bixbyite In$_{2}$O$_{3}$, F interstitial (F$_{\mathrm{i}}$), charge 0, spin 1/2, about C1 symmetry, nucleus: In with 5 O at 2.11 to 2.21 Å and 1 F at 2.12 Å, 3.16 Å from the atom with the most spin by hybrid DFT (HSE06) (remark: the isotropic part lacks core polarization) → isotropic ¹¹⁵In hyperfine coupling a -12.0 MHz, axial ¹¹⁵In hyperfine coupling b (A∥ = a + 2b) -0.24 MHz
indium gallium zinc oxide InGaZnO$_{4}$ (P2/m, No. 10), N interstitial (N$_{\mathrm{i}}$), Ga and Zn ordered in rows, charge +1, spin 1, about Cs symmetry, nucleus: In with 5 O at 2.09 to 2.26 Å and 1 N at 2.26 Å, 2.26 Å from the atom with the most spin, mean of 2 alike by DD-PBE0 on HSE06 geometries (remark: this charge is never the stable one; the isotropic part lacks core polarization) → isotropic ¹¹⁵In hyperfine coupling a 51.6 MHz, axial ¹¹⁵In hyperfine coupling b (A∥ = a + 2b) 12.8 MHz